Simulation summary

compound	space group	system	method	remark	result
zinc-blende aluminum arsenide	F4̄3m	vanadium atom occupying an Al lattice site	r2SCAN with HSE06 band edges	-	no-phonon line energy for hole trapping by the defect in charge state -1 1.84 eV; reorganization energy for hole capture by the q = -1 defect 0.17 eV; average vibrational quantum for hole capture by a center of charge -1 33 meV; lower bound on the Huang–Rhys factor S for hole capture in charge state -1 5.2; classical NMP hole-capture barrier (initial charge state -1) 4.01 eV; PL peak position for radiative hole capture by the -1 charge state 1.67 eV
Ag2CdSnSe2S2	Fmm2	Ce on Cd's site	r2SCAN+rVV10 with HSE06 band edges	further charges may be stable	no. of unpaired e⁻ (charge +1) 1
Te2O3F2	P-1	F vacancy, site 2i at 0.39 0.8 0.52	r2SCAN+rVV10 with HSE06 band edges	further charges may be stable	no-phonon line energy for hole trapping by the defect in charge state -1 2.74 eV; reorganization energy for hole capture by the q = -1 defect 0.93 eV; average vibrational quantum for hole capture by a center of charge -1 48 meV; classical NMP hole-capture barrier (initial charge state -1) 0.88 eV; PL peak position for radiative hole capture by the -1 charge state 1.81 eV; emission bandwidth at 300 K for hole capture by a center of charge -1 0.58 eV
CoNiSi₄(101̄1) surface	R3̄m	Si-terminated, with Ni beneath	r2SCAN	-	work function Φ 5.15 eV
strontium peroxide (SrO₂)	Pnma	(010) surface plane, SrO₂-terminated, with SrO₂ beneath, from the bulk band edges	r2SCAN	-	IP 3.96 eV
RbNdMo₂O₈	Pbcn	Nd monovacancy, growth conditions giving the lowest defect formation energy	r2SCAN with HSE06 band edges	further charges may be stable	formation energy at the VBM for charge state +1 4.29 eV; formation energy at the VBM for charge state 0 5.12 eV; formation energy at the VBM for charge state -1 7.35 eV; formation energy at the VBM for charge state -2 9.86 eV; formation energy at the VBM for charge state -3 12.40 eV
rutile NbO2	P42/mnm	(001) surface, ending in half a plane of NbO2 over NbO2	r2SCAN	-	work function Φ 3.35 eV
TmCuSi	P63/mmc	(0001) surface, ending in half a plane of Tm over CuSi	r2SCAN	-	scalar surface stress ½ Tr f (positive if tensile) -0.1 N/m
CdZn₄Te₄S	Imm2	H interstitial, growth conditions giving the lowest defect formation energy	r2SCAN+rVV10 with HSE06 band edges	-	formation energy at the VBM for charge state +1 1.03 eV; formation energy at the VBM for charge state -1 3.16 eV
Sr₂CaBi₂(101̄0) surface	P3̄m1	terminated by half a layer of Ca, with SrBi beneath	r2SCAN+rVV10	-	energy of the lowest unoccupied surface state below the CBM 0.21 eV; scalar surface stress ½ Tr f (positive if tensile) 0.4 N/m
CaGe(BO₃)₂	R3̄	O monovacancy	r2SCAN with HSE06 band edges	-	(2+/0) transition level above the valence band 3.66 eV; (2+/0) transition level below the conduction band 3.04 eV; acceptor ionization energy (0/1-) 5.83 eV; (0/1-) acceptor level below the conduction band 0.87 eV; (1-/2-) double acceptor level above the valence band 5.95 eV; (1-/2-) double acceptor level below the conduction band 0.76 eV
Ti₂ZnN MAX phase(101̄0) surface	-	terminated by half a layer of N, with Ti₂Zn beneath	r2SCAN	-	work function Φ 4.21 eV